Simulation summary

Formula, Space group, System, Theory, Result, observed
hcp Ni, P63/mmc, -, DFT (PBEsol), crystallographic density Dx 9.378 g/cm^3; mean nearest-neighbor separation 2.443 Å; lattice constant a 2.443 Å; cell parameter along the c axis 4.020 Å; avg. NN distance at the Ni site (12 neighbors) 2.450 Å, "a = 2.495, c = 4.088 Å (α, hcp, 298 K); Ni (fcc, Fm-3m): density 8.91 g/cm³ (298 K)"
Ga4Zr2Hf, No. 71, -, DFT (PBEsol), calculated energy gap 0.0 eV, -
LiMg3Ba4, No. 123, -, DFT (PBEsol), density of states N(E) averaged over approximately EF ± 0.2 eV 0.980 states/eV per atom; Hill-averaged shear modulus GH 9.38 GPa; Young's modulus (Voigt–Reuss–Hill average) 23.43 GPa; elastic constant C11 20.78 GPa; elastic constant C12 14.37 GPa; elastic constant C13 11.39 GPa, -
ZrMo3, Fm-3m, on the lattice of TiMo3, EAM (force field), isotropic aggregate VP 6.552 km s⁻¹; S-wave velocity of the polycrystalline material 3.317 km s⁻¹; Debye characteristic temperature from elastic data 439.0 K, -
GeSb4Se7, No. 164, under 8 GPa, vdW-DF-cx, V/N 23 Å^3/atom, -
AgCo, No. 166, +1.6% isotropic strain within the (0001) plane, DFT (PBEsol), orbital moment of the most magnetic element 0.103 μB; total energy per atom referenced to zero strain 6.883 meV per atom; average of the two in-plane principal stresses (tension taken as positive) 4.905 GPa, -
Ga4La3, No. 71, -, MACE-MPA-0 (machine-learned potential), Hill-averaged shear modulus GH 26.35 GPa; Young's modulus (Voigt–Reuss–Hill average) 66.02 GPa; Poisson's ratio (Hill) 0.253; isotropic aggregate VP 3.564 km s⁻¹; S-wave velocity of the polycrystalline material 2.050 km s⁻¹; Debye characteristic temperature from elastic data 227.9 K, -
Ag2ZnGeS4, I-42m, -, DFT (r2SCAN), average electron effective mass 0.18 mₑ, -